Calculations on ZrTiTe4 (C2/m) (at 3 GPa) with LDA yield a density of states within about 0.2 eV of the Fermi energy of 0.402 states/eV per atom.
With SCAN0, we obtain for ScInS2 (R-3m) (-1.5% biaxial strain in the (0001) plane) a computed smallest valence-to-conduction band gap at the same k-point of 3.204 eV.
Calculations on HgZn4S5 (I-4) (+1.6% biaxial strain in the (001) plane) with HSE06 yield a computed smallest valence-to-conduction band gap at the same k-point of 2.459 eV.
Calculations on YSc2InP (P4/mmm) with r2SCAN yield a unit-cell parameter a of 4.913 Å, a lattice parameter c of 5.208 Å, a mass density of 4.288 g cm⁻³, a ⟨d_NN⟩ of 2.689 Å and an average distance d_avg from P to the 6 nearest atoms of 2.506 Å.